When the (11-20) surface of Be6NiZn (space group R-3m) (3.7 Å film) is calculated with r²SCAN+rVV10, the surface energy is 1.9 J/m².